DFT results

HSE06 hybrid DFT gives interstitial H near the SiO2/Si0.5Ge0.5(001) interface, with Si0.5Ge0.5 strained to match Si (4.0-Å depth in Si0.5Ge0.5 relative to interface 2, 2 Si first neighbours at q = +1 versus 1 at q = -1) (remark: one site in one model; a metastable level; this method missed its lab check) a (0/-1) charge transition level above the VBM of Si0.5Ge0.5 of 0.11 eV, an E_C − E_t (0/-1, Si0.5Ge0.5) of 0.63 eV, a (0/-1) charge transition level above the a-SiO2 VBM of 4.80 eV and a CTL (0/-1) depth below the a-SiO2 CBM of 2.67 eV.